## MnNi2ZnN (P4/mmm)
r²SCAN results
atomic volume: 11.0 Å³ per atom

## Al₂RuLa₈ (C2/m, No. 12)
r²SCAN results
mean net atomic charge of La from Bader analysis: 0.68 e
mean net atomic charge of Ru from Bader analysis: -2.11 e
mean net atomic charge of Al from Bader analysis: -1.68 e

## PtSr₄N (C2/c, No. 15)
r²SCAN results
Vzz(N): -0.65 ×10²¹ V/m²
N-site field-gradient asymmetry parameter: 0.51
magnitude of the N quadrupole coupling constant: 0.320 MHz
maximum nitrogen nuclear quadrupole resonance (NQR) frequency: 0.280 MHz

## CdPd₅Se (P4/mmm, No. 123)
r²SCAN results
plasma energy ħω_p: 3.14 eV
root-mean-square Fermi velocity: 4.16 ×10⁵ m/s
ρλ: 24.4 ×10⁻¹⁶ Ω m²
smallest principal plasma frequency: 2.96 eV
maximum plasma frequency: 3.46 eV
electrical resistivity times electron mean free path (ρ·λ) for transport along the best axis: 23.8 ×10⁻¹⁶ Ω m²

## C₈H₁₆CuF₆N₄O₄V (P2/c, No. 13)
HSE results
calculated Eg: 3.29 eV

## NpAc₃Rb₃S₈ (R3̄m, No. 166)
r2SCAN+rVV10 results
occupation n_4p per Rb atom: 6.0
Rb 4p-band center vs. VBM (occupied states): -10.34 eV
occupation n_6d per Ac atom: 1.7
occupation n_5f per Ac atom: 0.5
Ac 5f-band center vs. VBM (occupied states): -2.60 eV
occupation n_6d per Np atom: 2.3

## KCdN₃O₆ (R3, No. 146)
r²SCAN results
me* in the ab plane: 35 m₀
electron mass parallel to the c-axis: 25 m₀

## CuNi₅Fe₂ (I4/mmm, No. 139)
r²SCAN results
mean net atomic charge of Fe from Bader analysis: 0.51 e
mean net atomic charge of Ni from Bader analysis: -0.19 e
mean net atomic charge of Cu from Bader analysis: -0.10 e

## SrRhF6 (R-3)
r²SCAN results
effective DOS Nv (T = 300 K): 1.2e+21 per cm³
spacing between the uppermost valence band and the next one of like spin: 0.00 eV
energy spacing ΔE between the α- and β-spin valence-band tops: 0.34 eV

## SrAl₃B₄O₁₂ (R32, No. 155)
r²SCAN results
density-of-states mass of conduction electrons: 6.8 m₀
conduction-band effective DOS at room temperature: 4.4e+20 per cm³
hole effective mass: 5.4 m₀
hole DOS effective mass: 6.4 m₀
effective DOS Nv (T = 300 K): 4.1e+20 per cm³
spacing between the uppermost valence band and the next one of like spin: 0.00 eV

## AlNi₅ (Cmmm, No. 65)
r²SCAN results
atomic volume: 10.8 Å³ per atom

## TcBaBr₆ (C2/m, No. 12)
r2SCAN+rVV10 results
mean net atomic charge of Ba from Bader analysis: 1.63 e
mean net atomic charge of Tc from Bader analysis: 1.42 e
mean net atomic charge of Br from Bader analysis: -0.51 e

## beta-BiB3O6 (P21/c)
r2SCAN shifted to the HSE06 gap results
n at 589 nm along the indicatrix axis 48° from the crystallographic c axis: 1.88
refractive index at 589 nm for light polarized along b: 1.92
refractive index for 589 nm light polarised at an angle of 42° to the a-axis: 1.92
observed: BiB3O6 (C2): refractive index 1.9518 (at 589 nm, greatest principal value)

## Au₂Li (Cmcm, No. 63)
r²SCAN results
bare intraband plasma frequency ħω_p: 6.32 eV
lowest of the three principal unscreened plasma energies: 5.17 eV
Q_LSP (−ε′/ε″) at 633 nm: 0.87
solar energy absorption of an opaque layer: 30 %
luminous transmittance of a 10 nm thick film: 34 %
spectral width of the hyperbolic regime: 0.00 eV

## Na4Al3Cr(P2O7)4 (P1)
r2SCAN+U results
local magnetic moment on Cr: 2.40 μ_B

## TlIrIO6 (P312)
r2SCAN shifted to the HSE06 gap results
calculated optical absorption onset relative to Eg: 0.04 eV
lowest photon energy with direct absorption coefficient α_dir ≥ 10 μm⁻¹: 1.78 eV
optical absorption coefficient for vertical transitions at a wavelength of 589 nm: 13 per μm
ideal PCE at 0.5 μm absorber thickness (direct transitions only): 29.5 %